First-principles data

According to r²SCAN, Hf$_4$FeZn (P4/mmm) (remark: doubtful: a missing or small moment may come from starting with too little spin, or none) has a lattice constant a of 3.174 Å, a c of 10.98 Å, a crystallographic density D$_x$ of 12.53 g cm⁻³, a mean nearest-neighbor separation of 2.816 Å and an average distance between Fe and its 8 nearest neighbours of 2.734 Å. At the rVV10 level, Ge2SbSe3 (P-1) shows a lattice constant a of 3.804 Å, a b of 8.220 Å and a c of 10.51 Å.